Calculations on O3-type NaCrS2 ((0001) in-plane biaxial strain of -1%) with GGA-PBEsol yield a magnetic moment of 0.75 μ_B/atom.
Calculations on SrFe4Sb12 (Im-3, No. 204) with RPBE yield a magnetic moment of 0.11 μ_B/atom.
Experimentally, TlCrS2 (phase not stated) has a saturation moment per atom of 0.497 μB (powder, 3 K). With PW91, we obtain for TlCrS2 (R3m, No. 160) a magnetic moment of 0.72 μ_B/atom.
Calculations on MoAg6 (Fm-3m, No. 225) with WC yield a magnetic moment of 0.57 μ_B/atom.
Calculations on FeCoPdCu (Pmmm, No. 47) ((001) in-plane biaxial strain of +3%) with BLYP yield a magnetic moment of 1.24 μ_B/atom.
Calculations on LiNbO3-type InFeO3 (R3c, No. 161) with GGA-PBEsol (remark: not the ground state) yield a magnetic moment of 0.61 μ_B/atom.
Calculations on ScCrH2 (Pmmm) with GGA-PBEsol yield a magnetic moment of 0.53 μ_B/atom.
Calculations on LaMnSO6 (C2/c, No. 15) with r²SCAN yield a magnetic moment of 0.44 μ_B/atom.